Computed values

PBEsol+D3 gives Rb₂SiGeH₆ (Pm, #6) an enthalpy of formation of -0.17 eV atom⁻¹.
HSE06+D3(BJ) gives PtSeTe (P-3m1, #164) (-2.25% [1-100] uniaxial strain, lateral dimensions fixed) (remark: without LO-TO splitting) a highest-frequency Γ mode without LO–TO splitting of 239 1/cm.
PBEsol gives K₂NaAs (F-43m, #216) an enthalpy of formation of -0.31 eV atom⁻¹.
HSE06 predicts that hexagonal diamond Si (P6₃/mmc, #194) (sheared by +4.5% between the [1-100] and [0001] axes) has a ⟨dNN⟩ of 2.341 Å, a shortest bond length from Si to its first coordination sphere of 2.339 Å and a longest Si–X distance (X = first-shell neighbor) of 2.369 Å.
PBEsol predicts that B₁₂AsP (R3m, #160) has an enthalpy of formation of -0.22 eV atom⁻¹.
LDA gives BeZnGe₂P₂As₂ (P1, #1) a calculated band gap of 0.73 eV.
r²SCAN gives BaSrCa₂O₂Se₂ (P3m1, #156) a mean atomic volume of 26.3 Å³/atom.
PBEsol predicts that Pb3ZnSTe3 (R3m) has an orientationally averaged effective hole mass (harmonic average) of 0.411 m0, an elastic tensor component C11 of 39.11 GPa, an elastic tensor component C12 of 20.59 GPa, an elastic tensor component C13 of 21.41 GPa and an elastic tensor component C33 of 65.31 GPa.